DFT results

According to DD-r2SCAN, the $\mathrm{C_{Si}}$-$\mathrm{V_{N}}$ associate in β-trisilicon tetranitride (N site in a shell of 3 Si, mean radius 1.74 Å, charge states -1 and -2 with net moments of 0 μB and 1 μB respectively, the -2 state being metastable) (remark: such values missed their lab check) has a free-to-bound emission linewidth at 0 K (hole capture in charge state -2) of 0.59 eV. According to DFT-HSE06, the $\mathrm{Ti_{Hf}}$-$\mathrm{N_{i}}$ associate in monoclinic hafnium(IV) oxide (net spin moment: 1 μB for charge -2, 0 μB for charge -3, metastable defect configuration for charge -2) (remark: one charge is never the lowest (negative U); the same atoms are lower as another defect; the host also self-traps holes; such values missed their lab check) has a free-to-bound emission linewidth at 0 K (hole capture in charge state -3) of 0.51 eV. At the HISS level, Fe on Ti's site in anatase TiO2 (space group I41/amd) (net spin 4 μB at charge +2 and 3 μB at charge +1) (remark: the same atoms are lower as another defect; the spin is unsure; a lower electronic state was found; such values missed their lab check) shows a photoluminescence linewidth at 0 K for recombination of a conduction-band electron with the defect in charge state +2 of 0.60 eV. At the DFT-HSE06 level, the $\mathrm{W_{Hf}}$-$\mathrm{H_{i}}$ associate in ordered Hf$_{0.5}$Zr$_{0.5}$O$_2$ (space group Pc) (net spin moment: 2 μB for charge -1, 1 μB for charge -2, metastable defect configuration for charge -1) (remark: the host also self-traps holes; such values missed their lab check) shows a free-to-bound emission linewidth at 0 K (hole capture in charge state -2) of 0.48 eV. According to DFT-r2SCAN, the $\mathrm{Al_{Si}}$-$\mathrm{Si_{C}}$ associate in 4H-carborundum (on the quasi-cubic site of C and the quasi-cubic site of Si, net spin 0 μB at charge +1 and 1 μB at charge 0) (remark: such values missed their lab check) has a photoluminescence linewidth at 0 K for recombination of a conduction-band electron with the defect in charge state +1 of 0.35 eV. At the HISS level, a $\mathrm{Al_{Y}}$ center in cubic yttrium sesquioxide (6-fold O-coordinated Y site, mean distance 2.28 Å, total magnetic moment 0 μB for q = 0 and 1 μB for q = -1) (remark: the host also self-traps holes; such values missed their lab check) shows a free-to-bound emission linewidth at 0 K (hole capture in charge state -1) of 0.57 eV. According to DFT-HSE06, a $\mathrm{Ni_{Al}}$ center in alpha-aluminum(III) oxide (spin-polarized, total moment 2 μB at charge state -1 and 1 μB at charge state -2) (remark: such values missed their lab check) has a free-to-bound emission linewidth at 0 K (hole capture in charge state -2) of 0.69 eV. According to DD-r2SCAN, a $\mathrm{V_{Si}}$ center in zircon-type ZrSiO$_4$ (net spin moment: 1 μB for charge -1, 0 μB for charge -2, metastable defect configuration for charge -1) (remark: one charge is never the lowest (negative U); such values missed their lab check) has a photoluminescence linewidth at 0 K for recombination of a conduction-band electron with the defect in charge state -1 of 0.54 eV and a free-to-bound emission linewidth at 0 K (hole capture in charge state -2) of 0.59 eV. At the DFT-HSE06 level, a $\mathrm{Ir_{Ga}}$ center in zincblende gallium monophosphide (space group F-43m) (spin-polarized, total moment 0 μB at charge state +2 and 1 μB at charge state +1) (remark: such values missed their lab check) shows a photoluminescence linewidth at 0 K for recombination of a conduction-band electron with the defect in charge state +2 of 0.16 eV. According to HISS, vanadium (V, which isn't a vacancy) on Zr's site in monoclinic ZrO2 (space group P21/c) (net spin 0 μB at charge +1 and 1 μB at charge 0) (remark: such values missed their lab check) has a photoluminescence linewidth at 0 K for recombination of a conduction-band electron with the defect in charge state +1 of 0.63 eV. At the DFT-HSE06 level, a vacancy of C next to interstitial H in C (space group Fd-3m) (net spin 2 μB at charge -1 and 1 μB at charge -2) (remark: such values missed their lab check) shows a photoluminescence linewidth at 0 K for recombination of a conduction-band electron with the defect in charge state -1 of 0.24 eV and a free-to-bound emission linewidth at 0 K (hole capture in charge state -2) of 0.28 eV. According to DFT-HSE06, the $\mathrm{Zn_{Ga}}$-$\mathrm{V_{As}}$ associate in ZB gallium monoarsenide (spin-polarized, total moment 0 μB at charge state +2 and 1 μB at charge state +1) (remark: one charge is never the lowest (negative U); such values missed their lab check) has a photoluminescence linewidth at 0 K for recombination of a conduction-band electron with the defect in charge state +2 of 0.11 eV.